DFT results

## ordered Zn0.5Cd0.5P2 in Pc, no. 7, +3% shear deformation between [010] and [001]
PBEsol results
static permittivity: 11.5

## Li2ZnBr2Cl2 in Cmm2
LDA results
static permittivity: 5.0

## ThTl2F6 in P-62m, no. 189
r2SCAN results
static permittivity: 18.2

## Na2SrGeBr6 in R3, no. 146
PBEsol results
static permittivity: 11.1

## ZnCd5Te6 in R3, no. 146
r2SCAN results
remark: doubtful
static permittivity: 10.4

## PNSe in I212121, no. 24
r2SCAN results
static permittivity: 8.9

## MgHgS2 in R-3m
r2SCAN+D3(BJ) results
static permittivity: 8.0

## ordered Zn0.25Mg0.75S0.75Se0.25 in R3m, no. 160, +1.5% equibiaxial strain in (11-20)
PBEsol results
static permittivity: 7.8

## LiScNiSi in F-43m, no. 216
r2SCAN results
remark: doubtful
static permittivity: 26.6

## GaAl5PAs5 in P3m1, -2.4% biaxial strain in the (0001) plane
r2SCAN results
static permittivity: 10.3

## CdAlGaSe3Te in P1, no. 1, -1.5% equibiaxial strain in (100)
PBEsol results
static permittivity: 10.6

## CaB2SiS6 in P1, no. 1
r2SCAN results
static permittivity: 13.0